First-principles data

* Ta(NMe2)5 adsorbed on Si(111), with one H on each top Si atom, coverage 0.87 per nm², intact: r2SCAN+rVV10 (remark: not checked against measurements) adsorption energy (negative if bound) -0.57 eV